{"formula": "InEuGe2O7", "sg": "C2", "xc": "DFT (r2SCAN)", "electron DOS effective mass [m_e]": 7.6, "Nc at 300 K [cm^-3]": 5.3e+20, "splitting between the lowest CB and the next like-spin CB [eV]": 2.66, "energy separation to the opposite-spin conduction band minimum [eV]": 2.62, "hole effective mass [m_e]": 6.9, "hole DOS effective mass [m_e]": 7.1}
{"formula": "MgCeN2", "sg": "Pnma", "xc": "DFT (r2SCAN)", "electron DOS effective mass [m_e]": 12, "Nc at 300 K [cm^-3]": 9.9e+20, "CB1–CB2 separation [eV]": 0.00, "hole effective mass [m_e]": 1.5, "hole DOS effective mass [m_e]": 4.5, "effective density of states at the valence band edge at 300 K [cm^-3]": 2.4e+20}
{"formula": "CdOHBr", "sg": "P63mc", "xc": "r²SCAN+rVV10", "electron DOS effective mass [m_e]": 0.27, "Nc at 300 K [cm^-3]": 3.6e+18, "CB1–CB2 separation [eV]": 2.28, "hole effective mass [m_e]": 2.6, "hole DOS effective mass [m_e]": 6.8, "effective density of states at the valence band edge at 300 K [cm^-3]": 4.4e+20}
{"formula": "GaMgLa3Se7", "sg": "P63", "xc": "r²SCAN+rVV10", "electron DOS effective mass [m_e]": 3.6, "Nc at 300 K [cm^-3]": 1.7e+20, "CB1–CB2 separation [eV]": 0.00, "hole effective mass [m_e]": 0.77, "hole DOS effective mass [m_e]": 0.94, "effective density of states at the valence band edge at 300 K [cm^-3]": 2.3e+19}
{"formula": "MnSrCsI6", "sg": "P1", "xc": "r²SCAN+U+rVV10", "electron DOS effective mass [m_e]": 8.5, "Nc at 300 K [cm^-3]": 6.2e+20, "splitting between the lowest CB and the next like-spin CB [eV]": 0.04, "hole effective mass [m_e]": 25, "hole DOS effective mass [m_e]": 6.5, "effective density of states at the valence band edge at 300 K [cm^-3]": 4.2e+20}
{"formula": "Bi2ZnRa2", "sg": "Ibam", "xc": "r²SCAN+rVV10", "electron DOS effective mass [m_e]": 1.1, "Nc at 300 K [cm^-3]": 3e+19, "CB1–CB2 separation [eV]": 0.19, "hole effective mass [m_e]": 0.60, "hole DOS effective mass [m_e]": 1.9, "effective density of states at the valence band edge at 300 K [cm^-3]": 6.6e+19}
{"formula": "double perovskite TiZnGd2O6", "xc": "DFT (r2SCAN)", "electron DOS effective mass [m_e]": 3.0, "Nc at 300 K [cm^-3]": 1.3e+20, "splitting between the lowest CB and the next like-spin CB [eV]": 0.04, "hole effective mass [m_e]": 3.2, "hole DOS effective mass [m_e]": 8.6, "effective density of states at the valence band edge at 300 K [cm^-3]": 6.4e+20}
{"formula": "Na7O2I2Cl", "sg": "I4/mmm", "xc": "DFT (r2SCAN)", "electron DOS effective mass [m_e]": 0.34, "Nc at 300 K [cm^-3]": 5.1e+18, "CB1–CB2 separation [eV]": 1.30, "hole effective mass [m_e]": 8.2, "hole DOS effective mass [m_e]": 10, "effective density of states at the valence band edge at 300 K [cm^-3]": 8.2e+20}
{"formula": "MoLiNaF6", "sg": "C2/c", "xc": "r²SCAN+U", "electron DOS effective mass [m_e]": 20, "Nc at 300 K [cm^-3]": 2.2e+21, "splitting between the lowest CB and the next like-spin CB [eV]": 0.00, "energy separation to the opposite-spin conduction band minimum [eV]": 1.08, "hole effective mass [m_e]": 32, "hole DOS effective mass [m_e]": 16}
{"formula": "monoclinic GaTlS2", "sg": "C2/c", "xc": "r²SCAN+rVV10", "electron DOS effective mass [m_e]": 0.96, "Nc at 300 K [cm^-3]": 2.4e+19, "CB1–CB2 separation [eV]": 0.17, "hole effective mass [m_e]": 0.39, "hole DOS effective mass [m_e]": 0.47, "effective density of states at the valence band edge at 300 K [cm^-3]": 8e+18}
{"formula": "Na3Au(S2O3)2·2H2O", "sg": "P21/c", "xc": "DFT (r2SCAN)", "electron DOS effective mass [m_e]": 6.3, "Nc at 300 K [cm^-3]": 4e+20, "CB1–CB2 separation [eV]": 0.00, "hole DOS effective mass [m_e]": 17, "effective density of states at the valence band edge at 300 K [cm^-3]": 1.8e+21, "energy separation between the two highest valence bands [eV]": 0.00}
{"formula": "calcite-type GaBO3", "xc": "DFT (r2SCAN)", "electron DOS effective mass [m_e]": 0.66, "Nc at 300 K [cm^-3]": 1.3e+19, "CB1–CB2 separation [eV]": 2.19, "hole effective mass [m_e]": 2.4, "hole DOS effective mass [m_e]": 10, "effective density of states at the valence band edge at 300 K [cm^-3]": 7.9e+20}
{"formula": "Ni2ZnK3F9", "sg": "P-3m1", "xc": "r²SCAN+U", "electron DOS effective mass [m_e]": 7.3, "Nc at 300 K [cm^-3]": 4.9e+20, "splitting between the lowest CB and the next like-spin CB [eV]": 0.10, "hole effective mass [m_e]": 10, "hole DOS effective mass [m_e]": 21, "effective density of states at the valence band edge at 300 K [cm^-3]": 2.5e+21}
{"formula": "Ca5AsN5", "sg": "Pbcm", "xc": "DFT (r2SCAN)", "electron DOS effective mass [m_e]": 0.41, "Nc at 300 K [cm^-3]": 6.7e+18, "CB1–CB2 separation [eV]": 0.49, "hole effective mass [m_e]": 2.9, "hole DOS effective mass [m_e]": 4.7, "effective density of states at the valence band edge at 300 K [cm^-3]": 2.5e+20}
{"formula": "CdNa2SiS4", "sg": "I-4", "xc": "DFT (r2SCAN)", "electron DOS effective mass [m_e]": 0.33, "Nc at 300 K [cm^-3]": 4.7e+18, "CB1–CB2 separation [eV]": 0.92, "hole effective mass [m_e]": 1.7, "hole DOS effective mass [m_e]": 2.7, "effective density of states at the valence band edge at 300 K [cm^-3]": 1.1e+20}
{"formula": "ScYLi2S4", "sg": "P2/m", "xc": "DFT (r2SCAN)", "electron DOS effective mass [m_e]": 0.87, "Nc at 300 K [cm^-3]": 2e+19, "CB1–CB2 separation [eV]": 0.08, "hole effective mass [m_e]": 0.96, "hole DOS effective mass [m_e]": 2.7, "effective density of states at the valence band edge at 300 K [cm^-3]": 1.1e+20}